First-principles data

When an In atom (bonded to 5 O; to 6 O without the defect; 3.96 Å from the defect) at an O vacancy holding one H (charge -1; as H on metal; the missing O was bonded to 2 In and 1 Ga; nearest metals Zn at 1.7 Å, In at 2.0 Å, In at 2.5 Å, Zn at 3.0 Å and Ga at 3.5 Å) in non-crystalline InGaZnO4 formed by cooling at 270 kelvin per picosecond is calculated with HSE06 on r2SCAN geometries (remark: such values missed their lab check, which had only other elements; a learned potential made the glass; it may ionize in a larger cell; metals trap two of the electrons, and in HSE06 such forms are almost never as stable as charge +1), the nuclear quadrupole interaction constant C_Q(¹¹⁵In) is -114 MHz.
When an In atom (bonded to 5 O at 2.08 to 2.29 Å) in amorphous ternary oxide containing indium and gallium in a mole ratio of 3 to 1 (defect-free, quenched sample 1) is calculated with r2SCAN with semicore states (remark: such values missed their lab check, which had only other elements; a learned potential made the glass), the nuclear quadrupole interaction constant C_Q(¹¹⁵In) is -154 MHz.
We ran DFT-r2SCAN on an In atom (bonded to 6 O; 2.63 Å from the defect) at interstitial H (charge +1; as a hydroxyl; nearest metals In at 2.6 Å, In at 2.7 Å, In at 2.7 Å, In at 2.8 Å and In at 3.0 Å) in amorphous ternary oxide containing indium and zinc in a mole ratio of 5 to 1 (remark: such values missed their lab check, which had only other elements; a learned potential made the glass) and found that its nuclear quadrupole interaction constant C_Q(¹¹⁵In) is -76 MHz and its electric-field-gradient (EFG) asymmetry η is 0.44.
We ran DFT-r2SCAN on an In atom (bonded to 5 O and 1 H; to 6 O without the defect; 1.97 Å from the defect) at an O vacancy holding one H (charge -1; as H on metal; the missing O was bonded to 4 In; nearest metals Ga at 1.7 Å, In at 1.7 Å, In at 1.8 Å, In at 3.2 Å and Zn at 3.6 Å) in a-InGaZnO (In:Ga:Zn = 4:1:1) (remark: such values missed their lab check, which had only other elements; a learned potential made the glass; it may ionize in a larger cell; metals trap two of the electrons, and in HSE06 such forms are almost never as stable as charge +1) and found that its nuclear quadrupole interaction constant C_Q(¹¹⁵In) is -188 MHz and its electric-field-gradient (EFG) asymmetry η is 0.71.
We ran HSE06 on r2SCAN geometries on an In atom (bonded to 6 O; 3.35 Å from the defect) at an O vacancy holding one H (charge -1; as H on metal; the missing O was bonded to 2 Ga and 1 Zn; nearest metals Zn at 1.9 Å, Ga at 2.0 Å, Ga at 2.7 Å, Ga at 3.2 Å and In at 3.4 Å) in amorphous In-Ga-Zn oxide (In:Ga:Zn = 1:3:2) (remark: such values missed their lab check, which had only other elements; a learned potential made the glass; metals trap two of the electrons, and in HSE06 such forms are almost never as stable as charge +1) and found that its nuclear quadrupole interaction constant C_Q(¹¹⁵In) is 372 MHz.
We ran HSE06 on r2SCAN geometries on an In atom (with a share of the trapped electrons; neighbours O at 2.20, 2.21, 2.23 and 2.23 Å; nearest metal In at 2.99 Å; 1.8 Å from the defect) at an O vacancy (charge 0; the missing O was bonded to 4 In; nearest metals In at 1.8 Å, In at 2.2 Å, In at 2.3 Å, In at 2.5 Å and In at 3.7 Å) in a-InGaZnO (In:Ga:Zn = 5:1:3) (remark: such values missed their lab check, which had only other elements; a learned potential made the glass) and found that its nuclear quadrupole interaction constant C_Q(¹¹⁵In) is -148 MHz and its electric-field-gradient (EFG) asymmetry η is 0.54.
We ran LAK on r2SCAN geometries on an In atom (bonded to 6 O; 3.68 Å from the defect) at interstitial H (charge +1; as a hydroxyl; nearest metals Ga at 2.4 Å, In at 2.7 Å, In at 2.8 Å, Ga at 3.1 Å and Ga at 3.3 Å) in amorphous ternary oxide containing indium and gallium in a mole ratio of 1 to 1 (remark: such values missed their lab check, which had only other elements; a learned potential made the glass) and found that its nuclear quadrupole interaction constant C_Q(¹¹⁵In) is 255 MHz.
When an In atom (bonded to 5 O; 2.73 Å from the defect) at interstitial H (charge +1; as a hydroxyl; nearest metals Ga at 2.5 Å, Zn at 2.6 Å, Zn at 2.6 Å, Ga at 2.7 Å and In at 2.7 Å) in amorphous In-Ga-Zn oxide (In:Ga:Zn = 1:1:2) is calculated with LAK on r2SCAN geometries (remark: such values missed their lab check, which had only other elements; a learned potential made the glass; the sign means little, as η is near 1), the nuclear quadrupole interaction constant C_Q(¹¹⁵In) is 210 MHz.
We ran LAK on r2SCAN geometries on an In atom (bonded to 6 O at 2.09 to 2.50 Å) in a-InGaZnO (In:Ga:Zn = 3:1:1) (defect-free, quenched sample 4) (remark: such values missed their lab check, which had only other elements; a learned potential made the glass; the sign means little, as η is near 1) and found that its nuclear quadrupole interaction constant C_Q(¹¹⁵In) is 186 MHz.
We ran LAK on r2SCAN geometries on an In atom (bonded to 6 O at 2.08 to 2.56 Å) in a-InGaZnO (In:Ga:Zn = 3:1:2) (defect-free, quenched sample 4) (remark: such values missed their lab check, which had only other elements; a learned potential made the glass) and found that its nuclear quadrupole interaction constant C_Q(¹¹⁵In) is -195 MHz.
We ran DFT-r2SCAN on an In atom (bonded to 6 O; 2.86 Å from the defect) at interstitial H (charge -1; as a hydroxyl; nearest metals In at 2.6 Å, In at 2.7 Å, In at 2.7 Å, In at 2.8 Å and In at 2.9 Å) in amorphous In2O3 (remark: such values missed their lab check, which had only other elements; a learned potential made the glass; it may ionize in a larger cell; metals trap two of the electrons, and in HSE06 such forms are almost never as stable as charge +1) and found that its nuclear quadrupole interaction constant C_Q(¹¹⁵In) is 280 MHz and its electric-field-gradient (EFG) asymmetry η is 0.17.
We ran HSE06 on r2SCAN geometries on an In atom (bonded to 5 O; 2.63 Å from the defect) at interstitial H (charge -1; as a hydroxyl; nearest metals In at 2.6 Å, In at 2.7 Å, Zn at 2.8 Å, Ga at 2.8 Å and Zn at 3.2 Å) in a-InGaZnO (In:Ga:Zn = 2:1:1) (remark: such values missed their lab check, which had only other elements; a learned potential made the glass; it may ionize in a larger cell; metals trap two of the electrons, and in HSE06 such forms are almost never as stable as charge +1; the sign means little, as η is near 1) and found that its nuclear quadrupole interaction constant C_Q(¹¹⁵In) is -183 MHz.
When an In atom (bonded to 5 O at 2.08 to 2.16 Å) in a-InGaZnO (In:Ga:Zn = 10:1:1) (defect-free, quenched sample 3) is calculated with r2SCAN with semicore states (remark: such values missed their lab check, which had only other elements; a learned potential made the glass), the nuclear quadrupole interaction constant C_Q(¹¹⁵In) is 209 MHz.